Simulation summary

When an isolated sheet of SiSSe (on the lattice of GeSSe) is calculated with GGA-PBE (remark: doubtful), the conduction band minimum below the vacuum level is 5.6 eV. When an isolated sheet of InS (+0.8% uniaxial strain in its plane, at right angles to a shortest lattice vector) is calculated with r2SCAN+D4, the conduction band minimum below the vacuum level is 4.5 eV. We ran rSCAN on an isolated sheet of NiSnO2Cl2 (-0.75% uniaxial strain along a shortest lattice vector) (remark: doubtful) and found that its conduction band minimum below the vacuum level is 4.1 eV. When an isolated sheet of MnBi2S4 is calculated with GGA-PBE, the conduction band minimum below the vacuum level is 4.6 eV. We ran GGA-PBEsol on an isolated sheet of PbSeO3 and found that its conduction band minimum below the vacuum level is 5.2 eV. We ran GGA-PBEsol on an isolated sheet of HfTi3Se6S2 (on the lattice of HfSn3Se6S2) and found that its conduction band minimum below the vacuum level is 5.5 eV. When an isolated sheet of LiGaCl4 is calculated with HSE, the conduction band minimum below the vacuum level is 4.1 eV. When an isolated sheet of ZrSSe is calculated with r²SCAN (remark: doubtful), the conduction band minimum below the vacuum level is 5.7 eV.